Computed values

Formula & Symmetry & Case & Functional & Remark & Result \\
\hline
Ag3In7Sn2 & P3m1 & - & N12 & - & DOS within ~0.4 eV of EF 0.389 states/eV per atom \\
HfZrCGe & P-6m2 & neutral Hf vacancy, 32-atom cell, from the pure elements & GGA-PBEsol & doubtful & formation energy 4.99 eV \\
As4Ca2NiPd3 & P-4m2, no. 115 & neutral interstitial nickel (Ni_i), 30 atoms per supercell & HSEsol & - & DOS within ~0.4 eV of EF 0.355 states/eV per atom \\
(010) Mo2TaW surface & Immm, no. 71 & film thickness 4.5 Å & rMS-RPBEl & - & work function φ 4.40 eV \\
Cs2CdGeS4 & I-4 & - & HSE & - & CBM effective mass 0.43 m₀ \\
(010) Si3Ti2V surface & Amm2, no. 38 & film thickness 7.5 Å & GGA-PBEsol & - & nearest-neighbor distance averaged over all atoms 2.504 Å; z_max − z_min of the slab's atomic positions 5.782 Å; min. internuclear distance 2.418 Å \\
GeSb4SnTe8 & - & bismuth replacing tellurium (Bi_Te) (site 1 of 4) in a sheet, site fraction 1/16 & WC & - & work function φ 4.91 eV \\
FeMnNi2 & P4/mmm, no. 123 & - & GGA-PBEsol & - & cell volume per atom 10.7 A^3/atom \\
Rb2ReFCl5 & I4mm & S substituting for Cl (site 1 of 2), 1 in 20 & GGA-PBEsol & - & total spin moment ms of the cell 9 Bohr magnetons; maximum local spin moment 1.502 Bohr magnetons \\
Nb4Pd7Pt5 & Cm, no. 8 & - & r²SCAN & - & density 14.05 g/cm^3; nearest-neighbor distance averaged over all atoms 2.757 Å; a-axis length 9.747 Å; unit cell dimension b 9.151 Å; lattice constant c 7.381 Å; conventional-cell β 131.3 ° \\
S3Sb4SeTe2 & R3m, no. 160 & - & HSE06+D3(BJ) & - & formation energy per atom -0.22 eV/atom \\
CuInSSe & I212121 & Zn substituting for Cu, 1 in 8 & r²SCAN+SOC & doubtful: it includes the strain energy of another functional's geometry & substitution energy 0.17 eV \\
Cd2ZnS3 & P63mc & - & HSE & - & a-axis length 4.042 Å; lattice constant c 19.98 Å; density 4.538 g/cm^3; nearest-neighbor distance averaged over all atoms 2.445 Å; min. internuclear distance 2.343 Å \\
(11-20) BaBiLi surface & P6_3/mmc, no. 194 & film thickness 7.5 Å & vdW-DF-cx & - & γ_surf 0.85 J/m^2 \\
(110) Br3PbTl surface & Cmcm, no. 63 & film thickness 12.4 Å & r²SCAN+rVV10 & - & E_vac − E_VBM 6.50 eV \\
(001) pyrite-type FeTe2 surface & Pa-3, no. 205 & film thickness 9.3 Å & r²SCAN & - & E_vac − E_VBM 4.89 eV \\